Simulation summary

According to HSE06, MgCd3O4 (Pm-3m) has a net magnetization of 0.00 μB per atom.
At the r2SCAN+rVV10 level, the (001) surface of orthorhombic Ba2SiO4 (Pnma) shows a surface energy σ of 0.82 J m⁻².
At the r2SCAN+rVV10 level, the (110) surface of MgZn3Se4 (I-42m) (atoms: as cut) (remark: from the mean of two faces 0.5 eV apart) shows a semilocal IP of 5.43 eV and a depth of the conduction band minimum below the vacuum level in semilocal DFT of 3.24 eV.
At the the study of doping limits (r2SCAN, against HSE06's band edges) level, Ga2 Mg1 Te4 (I-4, #82) shows a depth of the n-type pinning level below the bottom of the conduction band of 0.68 eV, a Fermi-level limit for hole doping, measured upward from the top of the valence band of 0.67 eV and a lower of the n-type and p-type doping limits of 0.67 eV.
According to r2SCAN+rVV10, the (001) surface plane of Cr1 Cu1 P2 Te6 (C2, #5) has a VBM depth below vacuum of 4.90 eV.
According to r²SCAN, the (201) surface plane of Ca1 Pd1 Sb1 (Pnma, #62) has an electron work function of 3.45 eV.
At the r2SCAN+rVV10 level, the (112) surface plane of Be1 Cu2 Sn1 Te4 (I-42m, #121) shows a surface energy σ of 0.49 J m⁻².
At the r²SCAN level, Ba24 Cr1 O36 Zr5 (P-1, #2) (remark: the magnetic order is undecided) shows a largest atom-resolved magnetic moment of 1.70 μB, a magnetic polarization J of 0.02 T and an energy advantage of parallel spin alignment over the best alternative arrangement of 0.0 meV per magnetic atom.
At the r²SCAN level, the (111) surface of Ir3Ge7 (Im-3m) shows an electron work function of 4.41 eV.
According to r²SCAN, Bi2 O5 Sr2 (P2_1/m, #11) has an energy of the self-trapped hole level above the valence band maximum of 1.19 eV and an energy gain upon hole self-trapping of 0.11 eV.
According to r2SCAN+rVV10, the (11-20) surface plane of Al1 C1 O1 Sc1 (P6_3mc, #186) has a semilocal IP of 4.29 eV and a depth of the conduction band minimum below the vacuum level in semilocal DFT of 2.81 eV.
At the rev-vdW-DF2 level, monoclinic GeAs shows a cell volume per atom of 23.7 Å3/atom.
According to r²SCAN, BaCaHf2O6 (I4mm) has a cell volume per atom of 14.3 Å3/atom.
According to r2SCAN+U, Co1 O6 Sb2 Tc1 (C2/c, #15) has a shear modulus μ of 49 GPa and a Young's modulus E of 122 GPa.
According to r²SCAN, Ag1 Al7 Ba2 (P4mm, #99) has a cell volume per atom of 23.5 Å3/atom.
At the r²SCAN level, Ca2 Ni12 Si7 (P-6, #174) shows a cell volume per atom of 12.6 Å3/atom.